## Ba₂BeN₂ (C2/m)
HSE06 results
calculated energy gap: 1.74 eV

## ordered AgInTe₁.₅Se₀.₅ (C2), Sᵢ defect
the study of a defect (r²SCAN+rVV10, against HSE06's band edges) results
defect formation energy (DFE) with E_F at the center of the band gap, under defect-favoring growth conditions: 1.47 eV
interstitial formation energy at mid-gap (elemental reference): 0.94 eV

## Ba₄TiP₄ (P-43n)
HSE06 results
calculated energy gap: 1.68 eV

## Ti₂V₂C₃ (R-3m)
r2SCAN results
weighted surface energy of the Wulff shape: 2.22 J m-2
fraction of the Wulff shape covered by the predominant {hkl} family: 68 %
equilibrium crystal shape (ECS) flatness: 1
Wulff shape elongation: 1.02
equilibrium morphology sphericity: 0.88
5 nm particle formation energy: -0.604 eV/atom

## Ca₂NiGe₂ (C2/m)
r2SCAN results
ΔH_f: -0.64 eV/atom

## Lu₇FeW₈O₃₂ (P1)
r²SCAN+U results
magnetization M: 0.02 μB/atom

## TiCu₂ (Cmcm), NM calculation
r2SCAN results
calculated density: 7.42 g/cm3
energy of cohesion: 4.27 eV/atom
D(E_F): 0.387 per eV per atom

## ordered LaGa₀.₁₂₅Al₀.₈₇₅O₃ (Pm-3m)
HSE06 results
remark: without LO-TO splitting
highest Γ-point phonon frequency: 810 cm-1

## Nb10C7 (C2/m), interstitial F
r2SCAN results
interstitial fluorine binding energy: 2.59 eV
ΔV_rel(F_i): 4.5 Å3
change in total magnetic moment of the cell on adding one F atom: 0.00 Bohr magnetons

## Ca2Pd6Sb (R-3m), no spin
r2SCAN results
volume per atom: 19.1 A^3/atom

## Os₂Si₃ (P-4c2)
HSE06 results
calculated energy gap: 1.26 eV
observed: Os2Si3 (orthorhombic, Pbcn): band gap = 2.3 eV

## Tb₃Cu₂Ge₄ (001) (C2/m)
r2SCAN results
r2SCAN energy change on adsorption of H₂O without dissociation: -0.98 eV

## BiMn₂O₅ (Pbam)
r2SCAN results
ΔH_f: -1.87 eV/atom

## BeGeP2 (I-42d)
derived from a search for surface states (r²SCAN) results
remark: may differ on a face or cut of like energy
semilocal E_g(surface)/E_g(bulk): 61 %

## KYSiS4 (P21)
r2SCAN results
ΔH_f: -1.65 eV/atom

## Fe2AsS3 (Pm)
r2SCAN results
magnetization M: 0.00 μB/atom

## Mg₈IrPd₄₀Sb₇ (I4/mmm)
r2SCAN results
calculated density: 9.71 g/cm3
decomposition energy ΔE_d (compound minus competing phases): 47 meV/atom
energy of cohesion: 4.05 eV/atom
D(E_F): 0.40 per eV per atom

## LaBi₃S₆ (P2₁/m)
r²SCAN+rVV10 results
modulus of elasticity in shear: 20 GPa
Young's modulus: 53 GPa

## LaCuW2O8 (P-1), (100) surface
r2SCAN results
E_vac − E_VBM: 4.87 eV

## Ba₄PtTi₃O₁₂ (R-3m)
HSE06 results
calculated energy gap: 3.20 eV

## Sb3TeS2 (P-3m1), (0001) surface
r²SCAN+D4 results
E_vac − E_F: 4.28 eV

## BaHo2O4 (Pnma)
r2SCAN results
ΔH_f: -3.64 eV/atom

## TiVI₆ (P-31m)
HSE06 results
calculated energy gap: 1.29 eV

## BaCu2Te2 (Pnma)
r2SCAN results
calculated density: 6.68 g/cm3
decomposition energy ΔE_d (compound minus competing phases): 28 meV/atom
energy of cohesion: 3.74 eV/atom